{"compound": "a-InGaZnO (In:Ga:Zn = 2:1:2)", "system": "O atom (neighbours Ga at 1.91 Å (which has 5 O), Zn at 1.94 Å (4 O), In at 2.07 Å (6 O)), defect-free, quenched sample 1, 1 eV broadening, energy scale calibrated to ZnO's measured peak", "method": "LAK with a full core hole on r2SCAN geometries", "remark": "such values missed their lab check; a learned potential made the glass", "oxygen K-edge XAS onset (0.25 Mb cross-section threshold) [eV]": 531.71, "normalized first moment of the O K-edge XAS spectrum over 528–548 eV [eV]": 538.72, "1st peak energy in O K-XANES (of 3 peaks) [eV]": 533.7, "O K-edge XAS peak position (peak 2 of 3) [eV]": 537.3, "O K-edge XAS peak energy E_peak (3rd of 3) [eV]": 543.5}
{"compound": "neutral hydrolysis of the Si-N bond in the silicon oxynitride cluster model Si(OSiH3)3-NHSiH3 in water", "system": "3 further explicit waters, in pure water, associative path", "method": "r2SCAN-D4/SMD//B3LYP-D4", "remark": "this method missed its lab check", "ΔG(separated reactants → reactant complex) at 25 °C [kJ mol⁻¹]": 24.3, "ΔG‡(TS1) vs. separated reactants (Si–O formation, 25 °C) [kJ mol⁻¹]": 48.6, "ΔG of the first intermediate (adduct) vs. separated reactants at 25 °C [kJ mol⁻¹]": 43.8, "ΔG of TS2 vs. separated reactants (H transfer, 25 °C) [kJ mol⁻¹]": 70.0, "relative free energy at 25 °C of the adduct formed as the second intermediate, with the sum of the isolated reactants set to zero [kJ mol⁻¹]": 67.2, "relative free energy ΔG of the adduct INT3 at 25 °C with the separated reactants as reference [kJ mol⁻¹]": 21.9}
{"compound": "HfF4(100)", "system": "reaction Hf(py)* + 4 F* → Hf vacancy + HfF4(py)(g) (py = pyridine) at a top Hf atom (originally bonded to 6 F), 1.52 nm² cell", "method": "RPBE//r2SCAN+rVV10", "remark": "not checked against measurements", "energy to desorb the etch product [eV]": 0.67}
{"compound": "a-GaZnO (Ga:Zn = 1:1)", "system": "O atom (bonded to 2 Ga and 1 Zn; 3.61 Å from the defect) at interstitial H (charge +1; as a hydroxyl; nearest metals Ga at 2.4 Å, Ga at 2.6 Å, Zn at 2.6 Å, Zn at 2.6 Å and Zn at 2.6 Å)", "method": "DFT-r2SCAN", "remark": "such values missed their lab check; a learned potential made the glass; includes a lasting rearrangement of the glass", "C_Q (e²qQ/h) of ¹⁷O [MHz]": 5.65, "quadrupolar asymmetry": 0.20}